| Compound | Symmetry | Case | Functional | Result | experiment |
|---|---|---|---|---|---|
| vanadium molybdenum silicide VMoSi$_{4}$ | P4/mmm, no. 123 | - | DFT-r2SCAN | density 5.53 g/cm³; cohesion energy 5.26 eV per atom; density of states at the Fermi level 0.274 per eV per atom | - |
| LaNbO4 | Cmc21 | - | DFT-r2SCAN | density 5.98 g/cm³; signed distance to the hull of all other phases (positive above) 33 meV per atom; cohesion energy 7.01 eV per atom | LaNbO4 (monoclinic, C2/c): density 5.906 g/cm³ (powder, X-ray density, XRD unit cell) |
| palladium thallium arsenide Pd$_{5}$TlAs | P4/mmm, no. 123 | - | DFT-r2SCAN | density 11.66 g/cm³; signed distance to the hull of all other phases (positive above) -56 meV per atom; cohesion energy 4.01 eV per atom; density of states at the Fermi level 0.15 per eV per atom | - |
| thallium mercury bromide Tl$_{3}$HgBr$_{5}$ | P4/mmm, no. 123 | - | r2SCAN+rVV10 | density 7.31 g/cm³; signed distance to the hull of all other phases (positive above) 28 meV per atom; cohesion energy 2.50 eV per atom | - |
| KAsF$_{6}$ | P3m1, no. 156 | - | r2SCAN+rVV10 | density 3.09 g/cm³; cohesion energy 3.82 eV per atom | - |
| AgOCN | P2$_{1}$/m, no. 11 | - | optB86b-vdW | density 4.15 g/cm³; signed distance to the hull of all other phases (positive above) 265 meV per atom | density 4 g/cm³ (cyanate) |
| Ni2GaAs | Pmn21 | no spin | DFT-r2SCAN | density 8.13 g/cm³; cohesion energy 4.08 eV per atom; density of states at the Fermi level 0.322 per eV per atom | - |
| Na2AgPb | F-43m | - | DFT-PBEsol | density 6.53 g/cm³; density of states at the Fermi level 0.37 per eV per atom | - |
| HgTiMoO6 | Cm | - | r2SCAN+D4 | density 6.32 g/cm³ | - |
| K$_{2}$SiP$_{2}$ | Ibam, no. 72 | - | r2SCAN+rVV10 | density 2.10 g/cm³; signed distance to the hull of all other phases (positive above) -104 meV per atom; cohesion energy 3.36 eV per atom | - |
| rubidium potassium sodium oxide Rb$_{2}$KNaO$_{2}$ | Ibam, no. 72 | - | r2SCAN+rVV10 | density 3.72 g/cm³; signed distance to the hull of all other phases (positive above) 18 meV per atom; cohesion energy 2.77 eV per atom | - |
| Li2Ge2VB3O12 | I-4 | - | DFT-r2SCAN | density 3.36 g/cm³; signed distance to the hull of all other phases (positive above) 25 meV per atom; cohesion energy 5.73 eV per atom | - |
| Ca7MgTi8O24 | R3 | - | DFT-r2SCAN | density 3.96 g/cm³; signed distance to the hull of all other phases (positive above) 26 meV per atom; cohesion energy 6.44 eV per atom | - |
| NaTeO$_{3}$ | R3, no. 146 | - | DFT-r2SCAN | density 5.24 g/cm³; signed distance to the hull of all other phases (positive above) 104 meV per atom; cohesion energy 3.69 eV per atom | - |
| BaCaCdBiAs | Cmc2$_{1}$, no. 36 | - | DFT-r2SCAN | density 5.85 g/cm³; signed distance to the hull of all other phases (positive above) 97 meV per atom; cohesion energy 3.03 eV per atom | - |
| KNbOBr$_{4}$ | C2, no. 5 | NSP calculation | r2SCAN+rVV10 | density 4.10 g/cm³; cohesion energy 4.06 eV per atom | - |
| ScZrPS | R3m | - | DFT-r2SCAN | density 4.51 g/cm³; signed distance to the hull of all other phases (positive above) 66 meV per atom; cohesion energy 5.79 eV per atom; density of states at the Fermi level 0.45 per eV per atom | - |
| Cs3Ag2Pb2Cl9 | Cmce | - | DFT-r2SCAN | density 4.22 g/cm³; cohesion energy 3.11 eV per atom | - |
| B2 CaCd | Pm-3m | - | DFT-PBE | density 4.44 g/cm³; signed distance to the hull of all other phases (positive above) -48 meV per atom; cohesion energy 1.69 eV per atom; density of states at the Fermi level 0.66 per eV per atom | - |
| potassium tin nitride KSnN | P6$_{3}$mc, no. 186 | - | optB86b-vdW | density 4.64 g/cm³ | - |
| mixed-valence perovskite CsAuI$_{3}$ | - | - | r2SCAN+rVV10 | density 5.83 g/cm³; signed distance to the hull of all other phases (positive above) -48 meV per atom; cohesion energy 2.61 eV per atom | - |
| BaNbCoAs2 | I-4m2 | - | DFT-r2SCAN | density 6.60 g/cm³; cohesion energy 4.56 eV per atom; density of states at the Fermi level 0.168 per eV per atom | - |
| Cu2ZrSeI4 | I4 | - | r2SCAN+rVV10 | density 5.61 g/cm³; signed distance to the hull of all other phases (positive above) 132 meV per atom; cohesion energy 3.44 eV per atom | - |
| Ra$_{2}$ScSbO$_{6}$ | Fm-3m, no. 225 | - | DFT-r2SCAN | density 8.23 g/cm³; signed distance to the hull of all other phases (positive above) -94 meV per atom; cohesion energy 5.51 eV per atom | - |
| Ba$_{2}$ThTeO$_{6}$ | R-3, no. 148 | - | DFT-r2SCAN | density 7.07 g/cm³; cohesion energy 5.65 eV per atom | - |
| calcium nickel silicide CaNi$_{2}$Si$_{2}$ | I4/mmm, no. 139 | - | DFT-r2SCAN | density 4.69 g/cm³; signed distance to the hull of all other phases (positive above) -44 meV per atom; cohesion energy 4.80 eV per atom; density of states at the Fermi level 0.54 per eV per atom | - |
| Ti$_{2}$B$_{2}$N | R-3m, no. 166 | - | DFT-r2SCAN | density 4.88 g/cm³; cohesion energy 6.68 eV per atom; density of states at the Fermi level 0.34 per eV per atom | - |
| CaPb$_{2}$TeO$_{6}$ | P2$_{1}$/c, no. 14 | - | r2SCAN+rVV10 | density 7.96 g/cm³; signed distance to the hull of all other phases (positive above) 7 meV per atom; cohesion energy 4.59 eV per atom | CaPb2TeO6 (monoclinic): density 7.888 g/cm³ (X-ray density) |
| CeLuCo$_{4}$ intermetallic | F-43m, no. 216 | - | DFT-r2SCAN | density 10.20 g/cm³; signed distance to the hull of all other phases (positive above) 57 meV per atom; cohesion energy 4.65 eV per atom; density of states at the Fermi level 0.31 per eV per atom | - |
| hafnium niobium hydride HfNbH$_{3}$ | R3m, no. 160 | - | DFT-r2SCAN | density 9.46 g/cm³; cohesion energy 4.33 eV per atom; density of states at the Fermi level 0.21 per eV per atom | - |
| LiMgPS$_{4}$ | I-4, no. 82 | - | DFT-r2SCAN | density 1.98 g/cm³; signed distance to the hull of all other phases (positive above) 18 meV per atom; cohesion energy 3.63 eV per atom | - |
| HgSn(BO$_{3}$)$_{2}$ | R-3, no. 148 | - | DFT-r2SCAN | density 6.57 g/cm³; signed distance to the hull of all other phases (positive above) 3 meV per atom; cohesion energy 5.24 eV per atom | - |